Calculated properties

crystal & system & method & remark & result \\
\hline
gas-phase reaction SiH3(Me-amd) → SiH2(Me-amd) + H & Me-amd: N,N'-dimethylacetamidinato & ωB97M(2)//PBE0-D3(BJ) & - & bond dissociation enthalpy, ΔH_298 385.5 kJ mol⁻¹ \\
gas-phase reaction Al(hfac)3 → Al(hfac)2 + hfac & hfac: hexafluoroacetylacetonato & ωB97M-V//PBE0-D3(BJ) & not checked against measurements; the program warned about an electronic state & bond dissociation enthalpy, ΔH_298 461.6 kJ mol⁻¹; reaction Gibbs energy, Δ_rG, at T = 298 K and p = 1 bar 394 kJ mol⁻¹; reaction Gibbs energy, Δ_rG, at T = 500 K and p = 1 bar 345 kJ mol⁻¹; reaction Gibbs energy, Δ_rG, at T = 700 K and p = 1 bar 296 kJ mol⁻¹ \\
gas-phase reaction InCl2(dmp) → InCl2 + dmp & dmp: 3-dimethylaminopropyl & ωB97M-V//PBE0-D3(BJ) & not checked against measurements & bond dissociation enthalpy, ΔH_298 350.0 kJ mol⁻¹; reaction Gibbs energy, Δ_rG, at T = 298 K and p = 1 bar 286 kJ mol⁻¹; reaction Gibbs energy, Δ_rG, at T = 500 K and p = 1 bar 241 kJ mol⁻¹; reaction Gibbs energy, Δ_rG, at T = 700 K and p = 1 bar 197 kJ mol⁻¹ \\
gas-phase reaction InH3(SMe2) → InH3 + Me2S & - & PBE0-D3(BJ) & this method missed its lab check & bond dissociation enthalpy, ΔH_298 67.8 kJ mol⁻¹; entropy of reaction at 298 K and 1 bar 128 J/(mol K) \\
gas-phase reaction Pt(MeCp)Me3 → Pt(MeCp)Me2 + Me & - & PBE0-D3(BJ) & not checked against measurements & bond dissociation enthalpy, ΔH_298 212.5 kJ mol⁻¹; entropy of reaction at 298 K and 1 bar 176 J/(mol K) \\
gas-phase reaction CuCp(py) → CuCp + pyridine & py: pyridine & ωB97M-V//PBE0-D3(BJ) & this method missed its lab check; unsure, as CCSD(T) disagrees & bond dissociation enthalpy, ΔH_298 147.7 kJ mol⁻¹; reaction Gibbs energy, Δ_rG, at T = 298 K and p = 1 bar 110 kJ mol⁻¹; reaction Gibbs energy, Δ_rG, at T = 500 K and p = 1 bar 81 kJ mol⁻¹; reaction Gibbs energy, Δ_rG, at T = 700 K and p = 1 bar 52 kJ mol⁻¹ \\
gas-phase reaction Zr(allyl)Cl3 → ZrCl3 + allyl & - & ωB97M(2)//PBE0-D3(BJ) & not checked against measurements & bond dissociation enthalpy, ΔH_298 268.6 kJ mol⁻¹ \\
gas-phase reaction Mg(NiPr2)2 → Mg(NiPr2) + NiPr2 & - & r2SCAN-D4//PBE0-D3(BJ) & not checked against measurements & bond dissociation enthalpy, ΔH_298 278.3 kJ mol⁻¹ \\
the gas-phase reaction GaH2Cl → GaH2 + Cl & - & CCSD(T)//PBE0-D3(BJ) & not checked against measurements & bond dissociation enthalpy, ΔH_298 443.7 kJ mol⁻¹ \\
gas-phase reaction NbO(NMe2)3 → NbO(NMe2)2 + NMe2 & - & PBE0-D3(BJ) & not checked against measurements & bond dissociation enthalpy, ΔH_298 336.8 kJ mol⁻¹; entropy of reaction at 298 K and 1 bar 193 J/(mol K) \\
gas-phase reaction Sr(NEt2)2 → Sr(NEt2) + NEt2 & - & CCSD(T)//PBE0-D3(BJ) & not checked against measurements & bond dissociation enthalpy, ΔH_298 271.3 kJ mol⁻¹ \\
the gas-phase reaction AlCl2(dmp) → AlCl2 + dmp & dmp: 3-dimethylaminopropyl & r2SCAN-D4//PBE0-D3(BJ) & not checked against measurements & bond dissociation enthalpy, ΔH_298 434.9 kJ mol⁻¹ \\
gas-phase reaction GeMe3F → GeMe3 + F & - & r2SCAN-D4//PBE0-D3(BJ) & - & bond dissociation enthalpy, ΔH_298 553.9 kJ mol⁻¹ \\
the gas-phase reaction LaCp3(AsH3) → LaCp3 + AsH3 & - & PBE0-D3(BJ) & not checked against measurements & bond dissociation enthalpy, ΔH_298 43.1 kJ mol⁻¹; entropy of reaction at 298 K and 1 bar 140 J/(mol K) \\
gas-phase reaction SiH2I2 → SiHI2 + H & - & PBE0-D3(BJ) & - & bond dissociation enthalpy, ΔH_298 342.2 kJ mol⁻¹; entropy of reaction at 298 K and 1 bar 124 J/(mol K) \\
gas-phase reaction SnMe3(CF3) → SnMe2(CF3) + Me & - & ωB97M-V//PBE0-D3(BJ) & - & bond dissociation enthalpy, ΔH_298 295.9 kJ mol⁻¹; reaction Gibbs energy, Δ_rG, at T = 298 K and p = 1 bar 247 kJ mol⁻¹; reaction Gibbs energy, Δ_rG, at T = 500 K and p = 1 bar 212 kJ mol⁻¹; reaction Gibbs energy, Δ_rG, at T = 700 K and p = 1 bar 177 kJ mol⁻¹ \\